compound & case & functional & bond distance of the new O-Zr bond in the final state [Å] \\
\hline
hydroxylated monoclinic ZrO2(-111), with 4.5 bridging OH per nm² & reaction C4H9S* + H2O → BuSH + OH* at a full inhibitor layer of butanethiol (bound by BuSH + OH* → C4H9S* + H2O; 3.0 per nm²), 1.33 nm² cell & r2SCAN+rVV10 & 2.35 \\